DFT results

Q: What does DFT (LDA) give for CoNiAg2 (P-6m2)?
A: The magnetic moment per atom is 0.50 μ_B/atom.